DFT results

[HSE12s] Ti2V2C3(001) surface [C2/m], 4.9 Å film (remark: doubtful: a missing or small moment may come from starting with too little spin, or none): density of states within about 0.2 eV of the Fermi level = 0.441 states/eV per atom
[r2SCAN] ZrMo4 [I4/m], (100) surface, 7.2 Å film: density of states within about 0.2 eV of the Fermi level = 0.825 states/eV per atom
[r2SCAN] TaMo3 [Fm-3m]: density of states within about 0.2 eV of the Fermi level = 0.469 states/eV per atom, mean Fermi velocity = 7.221 10⁵ m/s
[LDA] TiRuRhIn [F-43m]: density of states within about 0.2 eV of the Fermi level = 0.158 states/eV per atom, mean Fermi velocity = 3.392 10⁵ m/s
[r2SCAN+SOC] WRu2Ga(110) surface [P4/mmm], 4.2 Å film: density of states within about 0.2 eV of the Fermi level = 0.759 states/eV per atom
[r2SCAN+SOC] Ta2WTiC4 [I-4m2], (100) surface, 8.8 Å film (remark: doubtful): density of states within about 0.2 eV of the Fermi level = 0.373 states/eV per atom
[HSE06] Ir7Rh3(100) surface [C2/m], 13.5 Å film: density of states within about 0.2 eV of the Fermi level = 0.919 states/eV per atom
[PBEsol] MgScIr2Ga2, (11-20)-oriented film, about 9 Å thick, with In for the outermost Ga (remark: doubtful): density of states within about 0.2 eV of the Fermi level = 0.382 states/eV per atom
[r2SCAN+D3(BJ)] Hf2VS3Se3 [Cm], atomically thin sheet, 1 layer: density of states within about 0.2 eV of the Fermi level = 0.319 states/eV per atom, spin polarisation near the Fermi level = 81.87 %, largest spin moment on one atom = 1.275 μB
[HSE06] Pd5Zn2Si [Pbam], (100) surface, 13.4 Å film: density of states within about 0.2 eV of the Fermi level = 0.246 states/eV per atom
[mBEEF] RhPtGe2(010) surface [Pmn21], 11.1 Å film: density of states within about 0.2 eV of the Fermi level = 0.532 states/eV per atom
[r2SCAN] Zr2TiN(010) surface [Immm], 6.1 Å film: density of states within about 0.2 eV of the Fermi level = 0.731 states/eV per atom
[PBEsol] IrCoCuAl(110) surface [F-43m], 8.2 Å film: density of states within about 0.2 eV of the Fermi level = 1.092 states/eV per atom, spin polarisation near the Fermi level = -58.84 %, largest spin moment on one atom = 1.477 μB
[PBEsol] Ca2Sc2Sb2P(100) surface [I4/mmm], 12.1 Å film: density of states within about 0.2 eV of the Fermi level = 0.671 states/eV per atom
[HSE06] V7W2Mo2 [C2/m], (001) surface, 17.1 Å film: density of states within about 0.2 eV of the Fermi level = 0.675 states/eV per atom
[r2SCAN+SOC] Au3Ag4In2 [C2/m], (001) surface, 8.2 Å film (remark: doubtful): density of states within about 0.2 eV of the Fermi level = 0.343 states/eV per atom